| Formula | System | Functional | Remark | Result |
|---|---|---|---|---|
| Si(100)-(2×1), with one H on each dimer atom | etch step (*Si)2(*SiH)Si(CH3) + HCl(g) → (*Si)2SiCl(CH3) + *SiH2 (HCl breaking the Si-Si dimer bond), 1.18 nm² cell | HSE06-D3(BJ)//r²SCAN+rVV10 with a ωB97M-V cluster correction | not checked against measurements | adsorption energy of the pre-reaction complex (negative if exothermic) -0.14 eV; energy of the product state with respect to the non-interacting reactants -0.81 eV |
| SiO2 (amorphous, free surface OH: 1.4 nm⁻²) | etch step (*O)2SiF2 + HCl(g) → (*O)SiClF2 + *OH (HCl breaking the Si-O back bond; once the site has reacted with 1 HF), at the Si atom initially bonded to two F (1.58, 1.58 Å) and two O (1.59, 1.60 Å), 1.60 Å bond cleaved, 1.45 nm² surface cell | rev-vdW-DF2//r²SCAN+rVV10 | not checked against measurements; one patch of a glass that a learned potential made; one site of one small amorphous model; the surface is metastable, as it has a lower form | adsorption energy of the pre-reaction complex (negative if exothermic) -0.30 eV; energy of the product state with respect to the non-interacting reactants 0.20 eV; energy of reaction from isolated reactants to product at the most favorable site sampled -0.09 eV |